DFT results

r²SCAN+rVV10 run on polar orthorhombic Hf0.75Zr0.25O2 (space group 29) with cation-site Gd at 6.25% and compensating O vacancies on 1.56% of the O sublattice, fully relaxed Hf23Zr7Gd2O63 supercell, one special quasi-random structure finished: Q_Bader(Gd), mean = 2.20 e, Q_Bader(Hf), mean = 2.73 e, Q_Bader(Zr), mean = 2.69 e, Q_Bader(O), mean = -1.36 e
r²SCAN+rVV10 run on polar orthorhombic Hf0.5Zr0.5O2 (space group 29) with cation-site Gd at 6.25% and compensating O vacancies on 1.56% of the O sublattice, epitaxial constraint: polar phase (001), biaxial strain +2%, orientation of lowest energy for this phase, 1 SQS, Hf15Zr15Gd2O63 finished: Q_Bader(Gd), mean = 2.20 e, Q_Bader(Hf), mean = 2.73 e, Q_Bader(Zr), mean = 2.69 e, Q_Bader(O), mean = -1.36 e